the gas-phase dissociative electron attachment e⁻ + HCOOH → HCO⁻ + OH, parent molecule: formic acid; CCSD(T)//ωB97X-D3(BJ) (remark: not checked against measurements); reaction threshold energy from thermochemistry at 0 K: 4.30 eV
the gas-phase dissociative electron attachment e⁻ + GeHI3 → GeHI2 + I⁻; PBE0-D3(BJ)//ωB97X-D3(BJ) (remark: not checked against measurements); reaction threshold energy from thermochemistry at 0 K: -0.44 eV
RuI2⁻ formation by electron attachment to gas-phase RuI3 with loss of a neutral iodine atom; CCSD(T)//ωB97X-D3(BJ) (remark: not checked against measurements); reaction threshold energy from thermochemistry at 0 K: -1.35 eV
gas-phase EI fragmentation pathway SiF3(OAc) + e⁻ → SiF2(OAc) + F⁺ + 2e⁻; r2SCAN-D4//ωB97X-D3(BJ) (remark: not checked against measurements); reaction threshold energy from thermochemistry at 0 K: 24.34 eV
gas-phase dissociative ionization e⁻ + Ru(MeCp)(dmpd) → Ru(dmpd)⁺ + MeCp + 2 e⁻, dmpd: 2,4-dimethylpentadienyl; r2SCAN-D4//ωB97X-D3(BJ) (remark: not checked against measurements); reaction threshold energy from thermochemistry at 0 K: 10.71 eV
gas-phase dissociative ionization e⁻ + GeMe3(NMe2) → GeMe3 + NMe2⁺ + 2 e⁻; B2GP-PLYP-D3(BJ)//ωB97X-D3(BJ) (remark: not checked against measurements; a ground state's spin is unsure; the ion is taken intact, though it has a lower isomer); reaction threshold energy from thermochemistry at 0 K: 12.09 eV
gas-phase DI process e⁻ + Fe(CO)(NO) → 2e⁻ + Fe(NO)⁺ + CO; r2SCAN-D4//ωB97X-D3(BJ) (remark: not checked against measurements); reaction threshold energy from thermochemistry at 0 K: 9.20 eV
gas-phase ion-pair formation e⁻ + MoCl5(NHMe2) → MoCl4(NHMe2)⁺ + Cl⁻ + e⁻; PBE0-D3(BJ)//ωB97X-D3(BJ) (remark: not checked against measurements); reaction threshold energy from thermochemistry at 0 K: 6.39 eV
dissociation of an isolated TiHF molecule into TiH and F⁻ upon capture of a free electron; PBE0-D3(BJ)//ωB97X-D3(BJ) (remark: not checked against measurements); reaction threshold energy from thermochemistry at 0 K: 2.94 eV
the gas-phase dissociative ionization e⁻ + In(acac) → In⁺ + acac + 2 e⁻, acac: acetylacetonato; PBE0-D3(BJ)//ωB97X-D3(BJ) (remark: not checked against measurements); reaction threshold energy from thermochemistry at 0 K: 9.61 eV
gas-phase DI process e⁻ + MoCl(CO)2 → 2e⁻ + MoCl(CO)⁺ + CO; ωB97M-V//ωB97X-D3(BJ) (remark: not checked against measurements; a ground state's spin is unsure); reaction threshold energy from thermochemistry at 0 K: 9.09 eV
the gas-phase ion-pair formation e⁻ + TaHF2 → TaF2⁺ + H⁻ + e⁻; r2SCAN-D4//ωB97X-D3(BJ) (remark: not checked against measurements; a ground state's spin is unsure); reaction threshold energy from thermochemistry at 0 K: 10.48 eV